{"compound": "Ga5InBAs7", "space_group": "R3m, #160", "system": "+3% uniaxial strain along [0001]", "method": "r²SCAN", "average transverse strain [%]": -0.526}
{"compound": "orthorhombic AgCNS", "space_group": "Pnnm, #58", "system": "-2% biaxial strain in the (001) plane", "method": "MACE-MPA-0+D3(BJ) (machine-learned potential)", "elastic strain energy [meV/atom]": 1.348, "average in-plane stress (tensile positive) [GPa]": -0.504}